Simulation summary

Compound; Space group; Case; Method; Remark; He vibrational energy ħω (lowest of three modes, frozen host lattice) [meV]; Energy quantum of the second-highest of the three localised helium vibrations with the host held fixed [meV]; ħω_max of the three He modes (fixed host) [meV]
Pt; Fm-3m; interstitial He, most stable site, He next to 2 Pt; DFT (r2SCAN); run without spin, though r2SCAN would give the crystal moments; 44; 65; 112
cobalt monosilicide; P213; He_i, energetically preferred site, He with 2 Co and 1 Si neighbors; DFT (r2SCAN); -; 62; 70; 82
nickel disilicide; Fm-3m; He_i, energetically preferred site, He with 8 Si and 6 Ni neighbors; DFT (r2SCAN); -; 83; 83; 83